First-principles data

1. CH3CHI adsorbed on Ir(111) precovered with 7.8 Cl per nm², 1.03 nm² cell: rev-vdW-DF2 (remark: this method missed its lab check on clean surfaces; the search may have missed a lower arrangement of the layer) formation energy (gas-phase references: CH₄, HI, H₂) 1.64 eV